Calculated properties

LDA gives Cu2C in Fm-3m a density of states N(E) averaged over approximately E_F ± 0.2 eV of 0.475 states/eV per atom, a mean Fermi speed of 7.039 10⁵ m/s, a modulus of rigidity (Hill average) of 75.69 GPa, a Young's modulus (Voigt–Reuss–Hill average) of 203.7 GPa, an elastic tensor component C11 of 392.4 GPa and an elastic tensor component C12 of 133.2 GPa.
r2SCAN+rVV10 gives ScZrO in P4/nmm a density of states N(E) averaged over approximately E_F ± 0.2 eV of 0.656 states/eV per atom.
r2SCAN predicts that SbTe in I4/mmm has a density of states N(E) averaged over approximately E_F ± 0.2 eV of 0.348 states/eV per atom and a mean Fermi speed of 12.37 10⁵ m/s.
PBEsol gives CaIn3 in Pm-3m a density of states N(E) averaged over approximately E_F ± 0.2 eV of 0.439 states/eV per atom, a mean Fermi speed of 9.627 10⁵ m/s, a modulus of rigidity (Hill average) of 25.01 GPa, a Young's modulus (Voigt–Reuss–Hill average) of 62.93 GPa, an elastic tensor component C11 of 70.73 GPa and an elastic tensor component C12 of 29.66 GPa.